First-principles data

Crystal & Space group & System & Theory & Distance between Cu and its nearest neighbor Ga in the +1 charge state [Å] \\
\hline
tetragonal ordered Ga$_{0.5}$Al$_{0.5}$Sb & #115 & interstitial Cu atom, ordered alloy & HSE06 & 2.59 \\